* Ti₂PtNiGe₂ (R3m, #160), uniaxially strained by +2% along [0001]: DFT-r2SCAN (remark: doubtful) static dielectric constant 25
* Ba2ZnF6 (P-3m1), +1.5% uniaxial strain along [0001]: DFT-PBEsol static dielectric constant 16